Calculations on a freestanding sheet of gamma-indium(II) selenide (2 layers) with PBE+D3(BJ) yield an electron effective mass m* of 0.15 mₑ.
With DFT (LDA), we obtain for 3R-MoSe2 in R3m an electron effective mass m* of 0.54 mₑ. Experimentally, MoSe2 (P63/mmc) has an electron mass of 0.8 m_e (monolayer).
With DFT-PBE, we obtain for LaY2LuO6 in Cm an electron effective mass m* of 1.38 mₑ.
With DFT-r2SCAN, we obtain for anti-Ruddlesden-Popper Ca4Sb2O in I4/mmm an electron effective mass m* of 0.24 mₑ.
Calculations on AgLiH4N2 in Fdd2 with revPBE yield an electron effective mass m* of 0.76 mₑ.
Calculations on BaH3NO6Sr in P-6 with PW91 yield an electron effective mass m* of 3.12 mₑ.
Calculations on Al2GaIn3N6 in P31m with DFT (LDA) yield an electron effective mass m* of 0.14 mₑ.
With PBE+D3(BJ), we obtain for a freestanding sheet of 2H-SSeW (1 layer) (remark: doubtful) an electron effective mass m* of 0.69 mₑ.
With DFT-PBE, we obtain for InGaSc2O6 in Cm an electron effective mass m* of 0.38 mₑ.
With r²SCAN+D3(BJ), we obtain for a freestanding sheet of 3R-tungsten(IV) sulfide (3 layers) an electron effective mass m* of 0.30 mₑ.
Calculations on rock-salt caesium fluoride in Fm-3m with DFT-PBEsol yield an electron effective mass m* of 0.40 mₑ.
Calculations on a freestanding sheet of SeTe3W2 in C2/m (2 layers) with DFT-PBEsol (remark: doubtful) yield an electron effective mass m* of 0.49 mₑ.
Calculations on AlGaIn2S5Se in P1 with DFT-PBE yield an electron effective mass m* of 0.07 mₑ.
With MS2, we obtain for a freestanding sheet of 2H-tungsten(IV) telluride in P6_3/mmc (1 layer) an electron effective mass m* of 0.30 mₑ.
With DFT-r2SCAN, we obtain for CsF6SnTl in P3m1 (remark: doubtful) an electron effective mass m* of 1.40 mₑ.
With rev-vdW-DF2, we obtain for AsClGe3S2Sn in Pm an electron effective mass m* of 0.39 mₑ.